Compound & Space group & Theory & Absorption of a small sphere in water (400 to 700 nm) [μm²/μm³] & Absorption of a small sphere in water (700 to 1350 nm) [μm²/μm³] \\
\hline
LaNbSn3 & #194 & r2SCAN meta-GGA & 10 & 3.4 \\
TiGeSe & #129 & r2SCAN meta-GGA & 8.4 & 3.0 \\
Sr2Rh5Ge4 & #69 & r2SCAN meta-GGA & 21 & 5.5 \\
Sc2CoRh & P4/mmm & r2SCAN meta-GGA & 15 & 7.4 \\
Cu3Au2 & C2/m & r2SCAN meta-GGA & 28 & 1.9 \\
Zr4Mn7Ge6 & #229 & r2SCAN meta-GGA & 14 & 5.2 \\
Sr3Ag9In2 & #71 & r2SCAN meta-GGA & 28 & 3.5 \\
Y4Rh2IrCu & #123 & r2SCAN meta-GGA & 24 & 6.3 \\
MgZn4Al & Immm & r2SCAN meta-GGA & 5.0 & 1.9 \\
La4Bi2N2S & #12 & r2SCAN+rVV10 & 7.5 & 4.5 \\
Au7GaGe2 & #65 & r2SCAN meta-GGA & 16 & 4.2 \\
Ca2PdSi3 & #191 & r2SCAN meta-GGA & 11 & 10 \\
Ba3Mg2Au4Ga2 & #164 & r2SCAN meta-GGA & 35 & 6.0 \\
Co2ZnIn & #47 & r2SCAN meta-GGA & 16 & 10 \\
Zr3Ru3Ge2Si & P-62m & r2SCAN meta-GGA & 10 & 4.4 \\
PtSnSb & #10 & r2SCAN meta-GGA & 12 & 6.1 \\
MgAu6Zn5 & #65 & r2SCAN meta-GGA & 12 & 1.9 \\
Y2PdPt3Ge4 & #115 & r2SCAN meta-GGA & 22 & 6.5 \\
Ba3Sr2Mg2Au4 & #164 & r2SCAN+rVV10 & 56 & 5.6 \\
ScInO & #166 & r2SCAN meta-GGA & 17 & 4.7 \\
DyCuGe & #186 & r2SCAN meta-GGA & 18 & 2.3 \\
Ni5PtAl6 & Cmmm & r2SCAN meta-GGA & 20 & 9.5 \\
BaMgPd & #129 & r2SCAN meta-GGA & 26 & 5.8 \\
Sc2NbRu5Si2 & #127 & r2SCAN meta-GGA & 7.4 & 3.1 \\